A knocked-on oxygen atom in SiO2 (low-quartz structure, supercell of 180 atoms at 0 K, struck atom bound to 2 Si and launched along [0.1 0.09 -0.19 1], 54° from the vector to one of them, Si at forward distance 1.0 Å and lateral offset 1.3 Å) was studied in r2SCAN molecular dynamics (remark: not checked against measurements), where its stored energy of the relaxed damage for a recoil energy of 15.7 eV equals 7.83 eV and its stored energy of the relaxed damage for a recoil energy of 17.2 eV equals 7.85 eV.

Within HSE06 on r2SCAN geometries, an O atom (bonded to 2 Ga and 1 Zn; 3.91 Å from the defect) at interstitial H (charge -1; as H on metal; nearest metals Ga at 1.6 Å, In at 2.6 Å, Zn at 2.7 Å, In at 3.4 Å and Ga at 3.6 Å) in low-density a-InGaZnO4 (ρ = 4.75 g/cm³) (remark: such values missed their lab check; a learned potential made the glass; usually not the lowest form at this charge) is found to have a ¹⁷O quadrupole coupling constant (C_Q) of -5.21 MHz.

Within optB88-vdW//rev-vdW-DF2, SiF2N(CH3)2(ads) → SiFN(CH3)2(ads) + F(ads) on Si-terminated tetragonal MoSi2(112) (remark: not checked against measurements; the surface itself rearranges) is found to have a reaction energy with each species adsorbed separately of 0.20 eV.

Within HSE06 on r2SCAN+rVV10 geometries, the antipolar Pbca phase of Hf0.5Zr0.5O2 with Co substituted on 3.12% of the cation sites and 1.56% of the O sites vacant for charge compensation (fully relaxed, single Zr16Hf15CoO63 SQS) (remark: not checked against measurements) is found to have an E_HOMO − E_HOMO(polar Pca2_1 phase), anion-aligned of -0.06 eV and a conduction-band offset relative to the polar Pca21 phase (anion-aligned) of 0.03 eV.

An In atom (bonded to 4 O; to 5 O without the defect; 3.55 Å from the defect) at an O vacancy holding two H (charge +2; as one H on metal and a hydroxyl; the missing O was bonded to 1 In and 2 Ga; nearest metals Ga at 1.8 Å, Ga at 1.9 Å, In at 2.4 Å, Ga at 3.4 Å and In at 3.8 Å) in amorphous indium gallium oxide with an atomic In:Ga ratio of 1:1 was studied in LAK on r2SCAN geometries (remark: such values missed their lab check, which had only other elements; a learned potential made the glass; the sign means little, as η is near 1), where its ¹¹⁵In nuclear quadrupole coupling constant (C_Q) equals -281 MHz.

Within harmonic transition-state theory on rev-vdW-DF2, W(CO)6* + O* → W(CO)5* + CO2* on W(110) (remark: this method missed its lab check on barriers; DFT didn't follow the whole path) is found to have a log10 of the reverse reaction rate per site in s⁻¹ at unit coverages and 300 °C of -23.5.

the gas-phase dissociation CrO2H(OiPr)⁺ (rearranged) → CrO2(OiPr)⁺ (rearranged) + H was studied in ωB97M-V//ωB97X-D3(BJ) (remark: not checked against measurements; the double hybrid and the other functionals disagree), where its dissociation energy at 0 K equals 3.13 eV.

Within r2SCAN-D4//ωB97X-D3(BJ), gaseous Ir(thd)⁻ (doublet, anion of: (2,2,6,6-tetramethyl-3,5-heptanedionato)iridium) (remark: a ground state's spin is unsure) is found to have a ΔE_elec (quartet − doublet) of 0.19 eV.